Computed values

Task: estimate the PET-OMat-S+D3(BJ) (machine-learned potential) result for a neutral vacant Fe site (Va_Fe) in Sr₂FeH₆ in No. 225 (36-atom cell, μ_i = μ_i(pure element)).
Answer: formation energy 3.72 eV

Task: estimate the MACE-MPA-0 (machine-learned potential) result for a neutral vacant Nb site (Va_Nb) in BNbO₄ in No. 141 (36-atom cell, μ_i = μ_i(pure element)).
Answer: formation energy 15.16 eV

Q: What does DFT (PBE) give for neutral Sr on the Ti site (Sr_Ti) in tausonite (SrTiO₃) (40-atom cell, μ_i = μ_i(pure element))?
A: The formation energy is 9.94 eV.

Task: estimate the MACE-MPA-0 (machine-learned potential) result for a neutral vacant P site (Va_P) (site 1 of 2) in Al₄P₃As in No. 38 (32-atom cell, μ_i = μ_i(pure element)).
Answer: formation energy 3.54 eV

Task: estimate the MACE-MPA-0 (machine-learned potential) result for a neutral N vacancy in rock-salt InN in Fm-3m (32-atom cell, In-rich).
Answer: formation energy 1.42 eV

Task: estimate the PBE+D3(BJ) result for a neutral vacant Se site (Va_Se) (site 3 of 5) in Hf₃SSe₅ in No. 156 (63-atom cell, μ_i = μ_i(pure element)) (remark: doubtful).
Answer: formation energy 3.40 eV

Task: estimate the DFT (PBE) result for a neutral O vacancy (3-fold site) in SnSiO4 in Cmmm (24-atom cell, from the pure elements).
Answer: formation energy 3.51 eV

Q: What does PET-OMAD-S (machine-learned potential) give for a neutral Zr self-interstitial (Zrᵢ) in ZrPtSi in No. 62 (24-atom cell, μ_i = μ_i(pure element))?
A: The formation energy is 7.70 eV.

Q: What does PET-OMat-S (machine-learned potential) give for a neutral vacant Mn site (Va_Mn) in SrMn₂P₂ in No. 164 (30-atom cell, μ_i = μ_i(pure element))?
A: The formation energy is 1.50 eV.

Q: What does r2SCAN+rVV10 give for a neutral vacant Se site (Va_Se) (site 3 of 7) in W₄SSe₇ in No. 6 (24-atom cell, μ_i = μ_i(pure element))?
A: The formation energy is 3.23 eV.

Q: What does SevenNet-l3i5 (machine-learned potential) give for a neutral O vacancy (site 4 of 6) in HfZr3O8 in Amm2 (24-atom cell, from the pure elements)?
A: The formation energy is 6.02 eV.

Q: What does AM05 give for a neutral vacant Ga site (Va_Ga) in InGaAl₂O₆ in No. 146 (40-atom cell, μ_i = μ_i(pure element)) (remark: doubtful: it includes the strain energy of another functional's geometry)?
A: The formation energy is 8.80 eV.